Task: estimate the HSE06 result for a Hf atom (bonded to 6 O at 2.03 to 2.11 Å; 5.3 Å into the amorphous HfO2 from the SiO2/HfO2 interface nearest the channel's lower face) in a stack of La-doped HfO₂/SiO₂ bilayer on the Si(001) substrate (remark: one small model of the interface).
Answer: net charge on Hf from ground-state IAO population analysis 1.52 e